compound, case, functional, remark, net Rh growth per cycle (100 °C) [atoms/nm²], net Rh growth per cycle (200 °C) [atoms/nm²], net Rh growth per cycle (300 °C) [atoms/nm²], net Rh growth per cycle (400 °C) [atoms/nm²]
"ABC-type thermal ALD of Rh on Rh(100) (A = Rh(CH₂CHCH₂)(CO)₂, B = O₃, C = H₂)", "doses: 10 Pa for 2 s then 100 Pa for 10 s then 100 Pa for 10 s, with 5 s purges", a mean-field microkinetic model on optB88-vdW//rev-vdW-DF2 (worse than guessing on published processes), "this model missed its lab check; the model has no sink for the precursor's carbon, so any that stays limits growth; saturation is unsure, as dense layers rebuild the surface; self-limited growth", 3.3, 4.4, 4.4, 4.4